DFT results

Mg<sub>4</sub>Hf<sub>3</sub>Zr<sub>9</sub>C<sub>3</sub>N<sub>13</sub> (#160) / r2SCAN, from the optical spectrum / ħω_p (Drude) 4.82 eV
Ba<sub>2</sub>SnSbO<sub>6</sub> (#139), (103) facet / r2SCAN+rVV10 / E<sub>surf</sub> 1.12 J m⁻²
Pt3O4 (Pm-3n), (320) surface / r2SCAN / E<sub>surf</sub> 1.65 J m⁻²
AcAl<sub>2</sub>N<sub>3</sub> (#36) / r2SCAN / formation energy -1.51 eV/atom
MgZnTe<sub>3</sub> (#62), temperature: 300 / Boltzmann equation in PET-MAD, on a structure that the potential relaxed and DFT didn't / MLIP-BTE fraction of phonon thermal conductivity arising from intermode tunneling at 300 K 6.86 % / relative contribution of four-phonon processes to the scattering of heat-carrying modes at 300 K, from the Boltzmann transport equation with a machine-learned potential 7.1 % / phonon mean free path at which the normalized cumulative κ<sub>L</sub> reaches 0.5 (BTE with an MLFF, T = 300 K) 28.0 nm / κ<sub>L</sub> along a at 300 K (MLIP, BTE) 2.03 W m⁻¹ K⁻¹ / κ<sub>lat</sub> along the b axis at 300 K from the phonon Boltzmann equation with a machine-learned potential 1.74 W m⁻¹ K⁻¹ / lattice thermal conductivity κ<sub>L</sub> in the c direction at 300 K from the phonon BTE with a machine learning interatomic potential 1.53 W m⁻¹ K⁻¹
FeAuO<sub>2</sub> (#166), temperature: 300 / HSE06 / fraction of the scattering of heat-carrying phonons arising from four-phonon (4ph) processes in an HSE06 Boltzmann transport calculation at 300 K 16.5 % / phonon mean-free-path at a normalised accumulated thermal conductivity of 0.5 at 300 K (Peierls–Boltzmann equation, HSE06) 89.9 nm
ScNb<sub>4</sub>C<sub>4</sub>N (#139), spin-orbit: if heavy / r2SCAN / r2SCAN logarithmically averaged phonon energy ħω_log, with the spin-orbit coupling correction if any 26.7 meV / clean-limit λ<sub>L</sub> (r2SCAN, SOC-corrected where applicable) 44 nm / clean-limit coherence length (r2SCAN, with any SOC correction) 35 nm / superconducting gap variation across the Fermi surface (r2SCAN, SOC-corrected where applicable) 44 % / λ<sub>ep</sub>⟨(ħω)²⟩ in r²SCAN, including any correction for spin–orbit coupling 1375 meV²
Li<sub>3</sub>Ti<sub>4</sub>Ni<sub>4</sub>In<sub>3</sub>Sn (#160) / HSE06, on the structure from r2SCAN+rVV10, of the electrons alone, at long wavelengths / Δn (HSE06) 0.020 / refractive index n (HSE06) 4.824
Ba<sub>3</sub>Ta<sub>5</sub>O<sub>15</sub> (#127) / r2SCAN / lowest plasma energy ħω_p over all polarisations 1.40 eV / second-highest principal plasma energy divided by the highest 0.42 / integrated solar absorptance A<sub>sol</sub> of an optically flat surface 76 % / visible light transmittance of a film 10 nm thick 97 % / plasmonic figure of merit −ε′/ε″ at 633 nm 0.00 / power reflection coefficient at 633 nm 7 %
LuNbO<sub>3</sub> (#62) / r2SCAN+rVV10 / cell volume per atom 11.9 Å³/atom
HfNbONS2 (P21) / r2SCAN+rVV10 / B<sub>0</sub> 164 GPa
LaPt<sub>3</sub>Se<sub>4</sub> (#223) / r2SCAN, quasi-harmonic to first order / mean linear thermal expansion coefficient at 300 K from r2SCAN 6.9 ppm/°C / mean linear CTE (300–1000 K, r2SCAN) 7.2 ppm/°C / Grüneisen γ (300 K, r²SCAN) 1.22 / r2SCAN thermal pressure coefficient at 300 K 2.22 MPa/K